Simulation summary

Q: What does r2SCAN+rVV10 with HSE06's edges give for beta-zirconium monosilicide (Cmcm, #63)?
A: The Schottky barrier for electrons against GaN(10−10) by r2SCAN+rVV10 with HSE06's edges is 1.42 eV and the Schottky barrier for holes against GaN(10−10) by r2SCAN+rVV10 with HSE06's edges is 1.82 eV.